First-principles data

With r2SCAN+rVV10, we obtain for the reaction I* + H* → HI(g) (recombinative desorption) at two neighbouring top atoms (Ge-I and Ge-H) on Ge(111) surface with its remaining dangling bonds terminated by H (cell cross-section 1.25 nm² parallel to the surface) (remark: not checked against measurements) a reaction energy to the separated products of 2.73 eV. With PBEsol ΔSCF on r2SCAN+rVV10 geometries, we obtain for a C atom (bonded to H and 2 C; C-C 1.38 to 1.39 Å; one of 2 alike) of intact adsorbed pyridine on bare GaN (10$\bar{1}$0) substrate (adsorbate coverage of 1.01 per nm²) (remark: not checked against measurements; less sure, as electrons probably drifted into a level that the hole pulls down) a core-level C 1s binding-energy shift (relative to C bonded to H and 2 C in gaseous pyridine, the lower in binding energy of 2 such) of 0.25 eV.